[r²SCAN+U] orthorhombic Co1 Cu1 F6 Rb2 in Cmmm: formation energy per atom = -2.52 eV/atom